MoInO₄ (C2/c)
functional: MACE-MPA-0 (machine-learned potential)
atomic volume: 12 Å^3/atom

In2AlN3 (I-4m2), (100) surface, 10.1 Å film
functional: HSE12
calculated band gap Eg: 2.0 eV

Pd₁₂AuIn₃ (P4/mmm), neutral Pd vacancy defect (v_Pd) (site 3 of 5), 32-atom cell, from the pure elements
functional: DFT (PBEsol)
defect formation energy: 1.3 eV

ordered Zr₀.₅Ti₀.₅GeO₄ (Cm), neutral interstitial H atom (Hᵢ), 36-atom cell, from the pure elements
functional: DFT (PBEsol)
defect formation energy: 0.5 eV

Mg₂LaZn₃ (P6/mmm), Zn-site Ni (Ni_Zn), 1 in 18
functional: DFT (PBEsol)
remark: doubtful
substitution energy: 0.2 eV

V₅BGe₃ (P6₃/mcm), B-site Al (Al_B), 1 in 4
functional: DFT (r2SCAN)
mean density of states in a window of roughly ±0.4 eV centred on EF: 0.691 states/eV per atom

CaAu₂Ge₂ (I4/mmm), Ge-site Al (Al_Ge), 1 in 10
functional: vdW-DF3-opt2
mean density of states in a window of roughly ±0.4 eV centred on EF: 0.346 states/eV per atom

VWMoMn (F-43m), vanadium-site Ti (Ti_V), 1 in 8
functional: MACE-MPA-0 (machine-learned potential)
substitution energy: -0.5 eV